Computed values

crystal  case  functional  remark  result
amorphous In-Ga-Zn oxide (In:Ga:Zn = 1:3:6)  O atom (bonded to 4 Zn; 3.15 Å from the defect) at an O vacancy (charge +2; the missing O was bonded to 1 Ga and 3 Zn; nearest metals Zn at 1.9 Å, Zn at 2.4 Å, Ga at 2.8 Å, Zn at 3.0 Å and Zn at 3.1 Å)  HSE06 on r2SCAN geometries  such values missed their lab check; a learned potential made the glass  ¹⁷O quadrupole coupling constant (C_Q) 3.43 MHz
Re on Pd(110) in pseudomorphic registry  -  r2SCAN+rVV10  -  epitaxial strain relative to fcc (110) at the same volume per atom (positive = tensile) 0.3 %